We ran perturbation theory (r²SCAN) on Rb$_2$Na$_2$Sn$_2$Sb$_2$BrCl (space group R3m) (temperature: 600, bands: hse06, carriers: electrons, doping: 19) and found that its electronic permittivity, as AMSET was given it is 7.1. We ran r²SCAN+U+rVV10 on V3(O2)F13 (space group P-1) and found that its energy of formation is -2.5 eV per atom. When Cu$_2$SiO$_4$ (space group I4$_1$/amd) (temperature: 300) is calculated with r²SCAN+U (remark: without scattering by spins), the lattice thermal conductivity in its best direction at 300 K by the Boltzmann equation in r2SCAN+U is 26.19 W/(m K), the mean lattice thermal conductivity with one isotope of each element at 300 K by the Boltzmann equation in r2SCAN+U is 19.75 W/(m K), the lattice thermal conductivity along a at 300 K by the Boltzmann equation in r2SCAN+U is 26.19 W/(m K), the lattice thermal conductivity along b at 300 K by the Boltzmann equation in r2SCAN+U is 26.19 W/(m K) and the lattice thermal conductivity along c at 300 K by the Boltzmann equation in r2SCAN+U is 5.83 W/(m K). When MgF2 (space group Pnma) is calculated with r²SCAN+U, the net moment is 0.0 μB per atom. When NiPd3O8 (space group R-3m) is calculated with r²SCAN, the volume is 12 Å³ per atom. We ran r²SCAN on Zr5C3As2 (space group R-3m) and found that its energy of formation is -1.1 eV per atom. We ran r²SCAN on Dy$_2$O$_2$Se (space group P$\bar{3}$m1) and found that its bulk modulus is 123 GPa. We ran r²SCAN on InPb (space group P6$_3$/mmc) and found that its bulk modulus is 43 GPa. We ran HSE on Ga$_2$GeO$_5$ (space group Pnma) and found that its calculated least direct gap is 4.43 eV. When MnPtGa (space group F$\bar{4}$3m) is calculated with r²SCAN, the largest atomic moment is 3.99 μB, the magnetisation is 0.00 T, the size of the spin polarisation at Fermi level is 0.00 % and the lead of parallel spins over the best other order is -134 meV per magnetic atom. In the lab, it shows a saturation moment per atom of 1.06 μB (C1_b half-Heusler). We ran r²SCAN, at 300 K with vibrations on BeB$_2$O$_4$ (space group P$\bar{1}$) and found that its volume at 300 K with vibrations by r2SCAN is 7.20 Å³ per atom. When SrMg$_3$Ga$_2$ (space group P6/mmm) is calculated with r²SCAN, the net moment is 0.0 μB per atom.